Calculated properties

DFT (r2SCAN) predicts that Sc2Au3Al5 in Cmc2_1 has a plasma energy ħω_p (r2SCAN) of 3.34 eV, a r2SCAN resistivity of a square wire of width 8 nm at 300 K of 21.6 uOhm cm, a ρ_ph(77 K) from Ziman's formula with r2SCAN of 3.86 uOhm cm, a r2SCAN Drude scattering time τ at 300 K of 16.5 fs, a phonon-limited temperature coefficient of resistivity α (r2SCAN, 300 K) of 0.374 % per K and an electrical resistivity anisotropy ratio (max/min) of 8.43.